compound & space group & case & method & remark & result \\
\hline
Sr2AgCuS4 & C2/m & - & DFT-r2SCAN & doubtful: the gap is so narrow that the bands may be inverted & electron effective mass 0.33 m_0 \\
TaZn$_5$ intermetallic & P$\bar{6}$2m, No. 189 & - & DFT-HSE06 & - & electronic DOS in a window of about ±0.2 eV centered on the Fermi energy 0.474 states/eV per atom \\
SbSO3F & P21/m & - & DFT-r2SCAN & - & average volume per atom 16.7 Å³ per atom \\
TaNb$_2$Bi$_3$ intermetallic & I4$_1$md, No. 109 & - & DFT-PBEsol & - & G$_{Hill}$ 51.07 GPa; Young's modulus E in the Hill approximation 134.6 GPa; C$_{11}$ 175.5 GPa; C$_{12}$ 132.7 GPa; C$_{13}$ 92.10 GPa; C$_{33}$ 146.1 GPa \\
yttrium scandium indium nitride (Y$_2$ScInN$_4$) & Cmmm, No. 65 & - & DFT-r2SCAN & - & orientationally averaged effective hole mass (harmonic average) 0.419 m_0 \\
SrBa3S4 & P4/mmm & - & PET-OMat-S (machine-learned potential) & - & average volume per atom 32.3 Å³ per atom \\
cesium rubidium copper antimonide (Cs$_3$Rb$_2$CuSb$_2$) & R$\bar{3}$m, No. 166 & - & evGW@r2SCAN & - & computed energy band gap 2.22 eV \\
MgC2 & P42/mnm & -0.8% biaxial strain in the (110) plane & DFT-HSE06 & - & computed min. direct gap 3.964 eV \\
lead zirconium oxide (PbZrO$_3$) & R$\bar{3}$, No. 148 & - & DD-RSH-CAM & - & computed energy band gap 4.66 eV \\
MgCd2Be2Te5 & I-4m2 & - & DFT-PBEsol & without LO-TO splitting & highest Γ-point phonon frequency 460 cm⁻¹ \\
WMoPt$_4$ intermetallic & P4/mmm, No. 123 & +1.6% [001] uniaxial strain & DFT-HSE06 & - & electronic DOS in a window of about ±0.2 eV centered on the Fermi energy 0.512 states/eV per atom; uniaxial stress (+ tensile, − compressive) 4.511 GPa \\
magnesium cadmium zinc selenide (Mg$_2$CdZnSe$_4$) & P$\bar{4}$2m, No. 111 & - & PBEsol+U & - & electron effective mass 0.14 m_0 \\
Nb$_3$S$_3$SeTe$_2$ & Cm, No. 8 & - & DFT-r2SCAN & doubtful: it includes the strain energy of another functional's geometry & formation energy -0.95 eV per atom \\
In$_3$B$_2$AsSb$_4$ & R3m, No. 160 & - & DFT-PBEsol & - & average volume per atom 26.2 Å³ per atom \\
C$_2$HgN$_2$S$_2$ & P2$_1$/c, No. 14 & - & r2SCAN+D3(BJ) & - & lowest optical-branch frequency at the BZ center (negative for an imaginary mode) 20.41 cm⁻¹ \\
HfZrS$_3$Te & P3m1, No. 156 & +0.5% equibiaxial strain in (0001) & DFT-HSE06 & - & electronic DOS in a window of about ±0.2 eV centered on the Fermi energy 0.131 states/eV per atom \\
CuGaC4P2N2 & Cmm2 & - & GAM & - & orientationally averaged effective hole mass (harmonic average) 1.955 m_0 \\
AgV2Ga4 & I4/mmm & - & PET-OMAD-S (machine-learned potential) & doubtful: the cell is unstable against strain in DFT & G$_{Hill}$ 33.08 GPa; Young's modulus E in the Hill approximation 90.84 GPa; C$_{11}$ 140.0 GPa; C$_{12}$ 130.7 GPa; C$_{13}$ 81.94 GPa; C$_{33}$ 203.1 GPa \\
GeSi$_3$ & Pmma, No. 51 & -1% [100] uniaxial strain & DFT-PBEsol & - & strain energy E$_s$ 1.001 meV atom⁻¹; uniaxial stress (+ tensile, − compressive) -1.554 GPa \\
V6WSi & Pm-3 & - & PET-OMat-S (machine-learned potential) & - & lowest optical-branch frequency at the BZ center (negative for an imaginary mode) 133.8 cm⁻¹ \\
RuIrAu$_2$ intermetallic & I$\bar{4}$m2, No. 119 & - & DFT (LDA) & - & average volume per atom 15.0 Å³ per atom \\
magnesium mercury telluride (Mg$_2$Hg$_3$Te$_5$) & I$\bar{4}$m2, No. 119 & - & DFT-r2SCAN & without LO-TO splitting & highest Γ-point phonon frequency 272 cm⁻¹ \\
ZnCuAgSiSe$_4$ & I$\bar{4}$, No. 82 & - & SOGGA11 & - & orientationally averaged effective hole mass (harmonic average) 0.295 m_0 \\
Hg$_4$S$_2$SeTe & C2/m, No. 12 & - & PET-OMat-S (machine-learned potential) & without LO-TO splitting & highest Γ-point phonon frequency 171 cm⁻¹ \\